Formula  Case  Theory  Remark  Result
amorphous SiO2 surface with 4.1 OH groups per nm²  band of the Si-O stretch of OH bonded to Hf and Si (one mode per cell) at the reacting site after the step O-H* + O-Hf(OH)3* → (O)2Hf(OH)2* + H2O (earlier: HfCl4 binds at O-H and loses Cl as HCl, then H2O replaces the grafted group's Cl with OH, releasing HCl (three times)), 1.5 nm² cell  DFT-PBEsol  one small patch, and a learned potential made the glass; the product may have lower forms  mean length of the stretching bonds 1.674 Å
Si(100)-(2×1), with one H on each dimer atom  band of the C-C stretch of CH bonded to two C and Ru (mixed with the bend of CH bonded to two C and Ru; the higher in wavenumber of 2 such; 2 modes per cell) at the reacting site after the step Si-H* + RuCp2 → Si-Ru(C5H5)* + CpH, 1.2 nm² cell  r2SCAN+rVV10  the product may have lower forms  mean length of the stretching bonds 1.431 Å; Cartesian force constant between the bond's two atoms (along the bond) 27.5 eV/Å²; share of the named motion in the band 79 %
(0001) surface of β-Si3N4 bearing 6.0 NH2 and 6.0 NH per square nanometer  band of the antisymmetric C-H stretch of CH3 bonded to N (the lower in wavenumber of 2 such; 2 modes per cell) at the reacting site after the step N-H* + Mo(NtBu)2(NMe2)2 → N-Mo(NtBu)2(NMe2)* + HNMe2, 1.5 nm² cell  rev-vdW-DF2  the product may have lower forms  mean length of the stretching bonds 1.109 Å
amorphous InGaZnO4 surface with 6.9 OH groups per nm²  band of the O-H stretch of OH bonded to Al and In (one mode per cell) at the reacting site after the step O-H* + O-AlCl2* → (O)2AlCl* + HCl (earlier: AlCl3 monomer binds at O-H and loses Cl as HCl), 1.2 nm² cell  DFT-PBEsol  one small patch, and a learned potential made the glass; other bonds also changed, which the equation doesn't show; the product may have lower forms  mean length of the stretching bonds 0.972 Å